{"compound": "tetragonal Sc4Zr5(110) slab", "space_group": "I4/mmm", "system": "t_film = 13.5 Å", "method": "r2SCAN+D3(BJ)-ATM", "work function Φ [eV]": 3.14}
{"compound": "orthorhombic Ca3Zn(010) slab", "space_group": "Pnma", "system": "t_film = 14.9 Å", "method": "OFR2", "work function Φ [eV]": 2.67}
{"compound": "Ta5Nb4Pt", "system": "(110) film, about 9 Å thick ({110} on the underlying cubic axes), with Zr for the outermost Nb", "method": "BEEF-vdW", "work function Φ [eV]": 4.45}
{"compound": "tetragonal Fe2ScV(110) slab", "space_group": "P4/mmm", "system": "t_film = 10.3 Å", "method": "r2SCAN+rVV10", "remark": "doubtful: a missing or small moment may come from starting with too little spin, or none", "work function Φ [eV]": 4.20}
{"compound": "Sr3Pd2Ge4", "system": "(110) film, about 8 Å thick (on the ordered crystal's own axes), with Ni for the outermost Pd", "method": "optB88-vdW", "work function Φ [eV]": 3.53}
{"compound": "Ca2In2Bi3", "system": "(001) film, about 10 Å thick ({0001} on the underlying hexagonal axes)", "method": "mBEEF", "work function Φ [eV]": 4.21}
{"compound": "ScFe4As2", "space_group": "P42/mnm", "system": "(100) surface, 3.5 Å film", "method": "MGGAC", "remark": "doubtful", "work function Φ [eV]": 4.50}
{"compound": "tetragonal AgBa2(110) slab", "space_group": "I4/mmm", "system": "t_film = 11.5 Å", "method": "PBEsol", "work function Φ [eV]": 2.39}
{"compound": "tetragonal HfSeTa", "space_group": "P4/nmm", "system": "atomically thin sheet, layer count 2", "method": "r2SCAN+D3(BJ)", "work function Φ [eV]": 4.01}
{"compound": "tetragonal CuHf4Zn3(110) slab", "space_group": "P4/mmm", "system": "t_film = 9.1 Å", "method": "PBEsol", "work function Φ [eV]": 4.27}
{"compound": "monoclinic CoHfSi2Zr(010) slab", "space_group": "C2/m", "system": "t_film = 7.7 Å", "method": "r2SCAN+rVV10", "work function Φ [eV]": 4.37}
{"compound": "tetragonal AlFe2(001) slab", "space_group": "I4_1/amd", "system": "t_film = 16.7 Å", "method": "GAM", "work function Φ [eV]": 4.37}
{"compound": "monoclinic HfPtSe2Te2", "space_group": "Cm", "system": "atomically thin sheet, layer count 3", "method": "rVV10", "remark": "doubtful", "work function Φ [eV]": 5.03}
{"compound": "Ag5Al", "system": "(10-10)-cut slab, t_film ≈ 9 Å, surface ∥ parent {11-20}_hex, Au replacing the outermost Ag", "method": "HSE03", "work function Φ [eV]": 4.85}
{"compound": "tetragonal C4MoTi3(100) slab", "space_group": "I4/mmm", "system": "t_film = 10.7 Å", "method": "r2SCAN", "work function Φ [eV]": 3.94}
{"compound": "tetragonal BiGaHf2Pt2(110) slab", "space_group": "I-42d", "system": "t_film = 6.7 Å", "method": "r2SCAN+D3(BJ)-ATM", "work function Φ [eV]": 4.18}